Calculated properties

Compound & Space group & Case & Method & Result \\
\hline
BiTiBaNaO6 & F-43m & +1% biaxial strain parallel to (001), zero out-of-plane strain & GW (G0W0@PBE) & calculated smallest valence-to-conduction band gap at the same k-point 2.261 eV \\
Li8SnGeO8 & Amm2 & - & GW (G0W0@r2SCAN) & calculated smallest valence-to-conduction band gap at the same k-point 6.071 eV \\
Pt2ZrSSe5 & P3m1 & - & HSE06+D3(BJ) & calculated smallest valence-to-conduction band gap at the same k-point 1.315 eV \\
Zn2SnCdTe4 & I-4 & +1.5% biaxial strain parallel to (001), zero out-of-plane strain & CAM-B3LYP & calculated smallest valence-to-conduction band gap at the same k-point 4.272 eV \\
SbF3 (antimony trifluoride) & Fm-3m & - & GLLB-SC & calculated smallest valence-to-conduction band gap at the same k-point 6.550 eV \\
Pb4CdSeTe4 & Imm2 & - & HSE06 hybrid DFT & calculated smallest valence-to-conduction band gap at the same k-point 1.424 eV \\
PtNi3Ti3P4 & Cm & - & HSE06 hybrid DFT & calculated smallest valence-to-conduction band gap at the same k-point 1.235 eV \\
C6H6S6 & P2_1/c & [010] axis strained uniaxially by +1.6% & r2SCAN+D4 & calculated smallest valence-to-conduction band gap at the same k-point 2.556 eV \\
C14H14Cl2HgN2O & P-1 & - & HSE06+D3 & calculated smallest valence-to-conduction band gap at the same k-point 2.979 eV \\
CdZn5S6 & R3 & +3% uniaxial strain along [11-20] & WC & calculated smallest valence-to-conduction band gap at the same k-point 1.870 eV \\
Al3Ga4P2As5 & Imm2 & pressurized to 3 GPa & r2SCAN meta-GGA & calculated smallest valence-to-conduction band gap at the same k-point 1.642 eV \\
C6H22Br4N2Sn & P-1 & pressurized to 3 GPa & EV93 & calculated smallest valence-to-conduction band gap at the same k-point 4.499 eV \\
PbZrO3 (lead zirconate) & Amm2 & - & HSE06 hybrid DFT & calculated smallest valence-to-conduction band gap at the same k-point 3.985 eV; median optical excitation energy 8.072 eV \\
Zn6Te5Se & I222 & - & r2SCAN meta-GGA & calculated smallest valence-to-conduction band gap at the same k-point 0.981 eV \\
C10H10O4S2 & P-1 & pressurized to 2 GPa & DD-r2SCANH & calculated smallest valence-to-conduction band gap at the same k-point 5.196 eV \\
CH3GeNO & Pnma & at 2 GPa & HSE06+D3 & calculated smallest valence-to-conduction band gap at the same k-point 6.606 eV \\